First-principles data

## MgNi₇Ge₁₂O₃₂ (Cm)
r2SCAN+U results
shear modulus: 79 GPa
Young's modulus: 205 GPa

## BiSb7Te12 (C2/m), Bi on Te's site
a hydrogen-like model (on r2SCAN+rVV10's band mass) results
remark: a hydrogen-like estimate
defect's acceptor level by HSE06, above the valence-band top: 0.00 eV
defect's deepest level by HSE06, from the nearer band edge: 0.00 eV

## CuC₂O₂N₄H (P2₁2₁2₁)
r2SCAN+rVV10 results
shear modulus: 10 GPa
Young's modulus: 26 GPa

## shandite-type Ni₃Sn₂S₂, (0001) facet, spin-restricted
r²SCAN results
surface energy: 0.48 J/m2

## rhodium ditelluride (Pa3̄), (110) facet
r2SCAN+rVV10 results
surface energy: 0.78 J/m2

## Li3SbS4 (Pmn21)
r²SCAN results
density: 2.56 g/cm³
energy above competing phases: -30 meV/atom
cohesive energy: 3.38 eV/atom

## Ni3In (Pm-3m)
r²SCAN results
mean energy of a set of vacancies: 1.13 eV

## zinc hafnium oxide (Zn₂HfO₄) (C2/m), Cu in an interstitial position
r2SCAN, against HSE06's band edges results
defect's donor level, below the conduction-band bottom: 0.28 eV
defect's deepest level, from the nearer band edge: 1.38 eV
defect's acceptor level, above the valence-band top: 4.27 eV